Computed values

1. Si0.5Ge0.5(100)-(2×1):Cl (one Cl per dimer atom), etch step (*Si)GeCl3 → *SiCl + GeCl2(g) (GeCl2 leaving; once the site has reacted with 2 HCl), at the Ge that starts bonded to Cl at 2.15, Cl at 2.16, Cl at 2.16 and Si at 2.45 Å, whose 2.16 Å bond breaks, whose 2.45 Å bond breaks, 1.22 nm² cell: rev-vdW-DF2//r²SCAN+rVV10 (remark: r2SCAN+rVV10 missed its lab check on barriers; includes the strain of a crowded layer; may include the relief of strain in an etched pit; one random arrangement of the alloy) activation energy of the reverse reaction starting from the adsorbed products 1.00 eV